With CHGNet 0.3.0 (machine-learned potential), we obtain for MnFeO3 (R3c) (remark: not the ground state) a V/N of 10.8 Å³/atom. With DFT-LDA, we obtain for a (0001)-oriented surface of TiW2 (P-3m1) (film thickness 8.2 Å) a vacuum work function of 3.81 eV. Calculations on the point defect In_{Ge} in Ti4AlGeC2 (P-6m2) (1/4 substitution) with DFT-LDA yield a near-Fermi-level density of states (DOS, window half-width ≈ 0.4 eV) of 0.372 states/eV per atom. With DFT (PBE), we obtain for the point defect Cd_{Zn}^{×} (site 2 of 2) in ordered Mg0.4Cd0.2Zn0.4O (Cm) (30-atom supercell) a mean outward relaxation of the nearest neighbours around the defect of 0.183 angstrom and a largest host-atom relaxation distance of 0.197 angstrom.